Computed values

r²SCAN predicts that a film, in (110) orientation, of WIr (about 8 Å thick ({100} on the underlying cubic axes)) has a density of states within about 0.2 eV of the Fermi level of 0.852 states/eV per atom.
HSE12s predicts that a Pd substitutional on Rh in L12 TiRh3 (1 in 24) has a density of states within about 0.4 eV of the Fermi level of 0.552 states/eV per atom.
PBEsol predicts that a Hg substitutional on Tl in MgTl2CoF6 (No. 225) (1 in 6) has a substitution energy of 1.96 eV.
PET-OMat-S (machine-learned potential) gives Li2FeCoO4 (No. 44) a volume of 8.6 Å³/atom.
LDA predicts that K3ScH2F4 (No. 12) (remark: doubtful) has an electron effective mass of 7.62 m_e.
PBEsol predicts that the (11-20) face of Ti4InGeN2 (No. 187) (6.0 Å film) has a surface energy of 2.08 J/m2.
HSE06 predicts that Al substituting for Zn in K2NaZnF6 (I4/m) (1 in 4) (remark: doubtful: the cell isn't fully relaxed) has a substitution energy of -9.19 eV.
optB88-vdW gives a sheet of Hf2S3Se (Pm) (4 layers) (remark: doubtful) an electron affinity of 5.28 eV.
HISS gives Ta substituting for Ti (site 1 of 3) in Ti4Ni2P3 (Amm2) (1 in 16) a density of states within about 0.4 eV of the Fermi level of 0.329 states/eV per atom.
vdW-DF2 gives IrAlF6 (No. 148) (remark: doubtful: it includes the strain energy of another functional's geometry) a formation energy of -2.67 eV/atom.
LDA gives an isolated sheet of ordered W0.5Mo0.5Se0.5Te1.5 (No. 31) (1 layer) (remark: doubtful: it includes the strain energy of another functional's geometry) a formation energy of -0.26 eV/atom.
r²SCAN gives the (100) face of gadolinium ditelluride (GdTe2) (No. 129) (8.8 Å film) (remark: doubtful: it includes the strain energy of another functional's geometry) a surface energy of 0.41 J/m2.
PBEsol+DMFT predicts that the (100) face of VWMoGe6 (No. 42) (7.0 Å film) has a largest lasting moment of a d shell in the paramagnet of 1.879 μB and a largest instantaneous moment of a d shell of 2.581 μB.
PET-OMat-S (machine-learned potential) predicts that a Ru substitutional on Co (next to 2 Co and 10 Cu) in Co2PtCu5 (No. 65) (1 in 8) has a substitution energy of 0.51 eV.
r2SCAN+D3(BJ)-ATM gives the (110) surface of YRhPdZn (F-43m) (9.1 Å film) a surface energy of 1.32 J/m2.
GAM gives Zr3ZnP (No. 63) (remark: doubtful: it relaxed to a cell whose proportions differ from the given one's by over 8%) a formation energy of -0.43 eV/atom.
PBEsol predicts that CsRhSe2 (R-3m) (remark: doubtful) has an electron effective mass of 0.27 m_e.
HSE12 predicts that the (110) surface of SrBiBS4 (C2/m) (11.2 Å film) has an electron affinity of 3.07 eV.
LDA predicts that the (110) face of AuO (No. 14) (10.9 Å film) (remark: doubtful: it includes the strain energy of another functional's geometry) has a surface energy of 1.24 J/m2.
MACE-MPA-0 (machine-learned potential) gives Cr2NbMoN4 (No. 156) a shear modulus (Hill average) of 144.6 GPa, a Young's modulus (Hill average) of 379.5 GPa, an elastic constant C11 of 512.9 GPa, an elastic constant C12 of 218.6 GPa, an elastic constant C13 of 227.6 GPa and an elastic constant C33 of 674.0 GPa.
TASK predicts that Nb2SnReSe8 (No. 8) has a density of states within about 0.4 eV of the Fermi level of 0.327 states/eV per atom.
HSE06 predicts that Ni6In2SnSb (No. 187) has a density of states within about 0.4 eV of the Fermi level of 0.398 states/eV per atom.
r²SCAN gives a P substitutional on Te in La2AsTe (No. 160) (1 in 13) a lattice constant a of 4.374 Å, a lattice constant c of 23.17 Å, a mean distance from the doped site to its 6 nearest neighbours of 3.170 Å and a change in volume per atom of -0.701 %.
r²SCAN gives Ga8N3P3Sb2 (No. 8) a formation energy of -0.16 eV/atom.
vdW-DF-cx predicts that a Nb substitutional on Ta in TaFeCo4 (No. 216) (1 in 4) has a density of states within about 0.4 eV of the Fermi level of 1.338 states/eV per atom, a spin polarisation near the Fermi level of -54.40 %, a net spin moment of the cell of 25.8 μB and a largest spin moment on one atom of 2.675 μB.
vdW-DF2 predicts that Os substituting for Fe (next to 7 Fe, 3 Ni and 4 P) in Fe2NiP (P1) (1 in 16) (remark: doubtful: it includes the strain energy of another functional's geometry) has a substitution energy of 0.92 eV.
PBEsol gives the (110) surface of Ti8Ta (I4/mmm) (12.2 Å film) a work function of 4.26 eV.
PBEsol gives the (10-11) face of Rh3Sn4 (No. 166) (7.0 Å film) a work function of 4.40 eV.
PBEsol+SOC gives a film, in (10-10) orientation, of baria (BaO) (about 8 Å thick, with Ca for the outermost Ba) an electron affinity of 2.07 eV.
rVV10 predicts that an isolated sheet of CrMn3Te8 (No. 166) (1 layer) has a density of states within about 0.2 eV of the Fermi level of 0.319 states/eV per atom, a spin polarisation near the Fermi level of 1.94 % and a largest spin moment on one atom of 3.026 μB.
LDA gives an isolated sheet of boron monoselenide (BSe) (No. 164) (1 layer) a cleavage energy of 0.12 J/m2.
PBEsol predicts that Sr2Ca2In2N (No. 141) has a bulk modulus of 42 GPa.